{"formula": "otherwise H-passivated (110) surface of Si", "case": "loss peak (mostly the Si-H stretch of SiH bonded to three Si) in the infrared difference spectrum (after less before, reacting groups only, field normal to the surface, 20 cm-1 line width) of the step SiH3Cl(g) → SiH3* + Cl* (at two bonded surface atoms (bare Si and bare Si)), computational cell 1.3 nm² in area", "xc": "r2SCAN+rVV10", "remark": "not checked against measurements; this method's intensities are noisy on Si and Ge, and weak ones by twofold or more; the product may have lower forms", "decrease in IR intensity per cell (single-line equivalent, matched by peak height) [km/mol]": 13}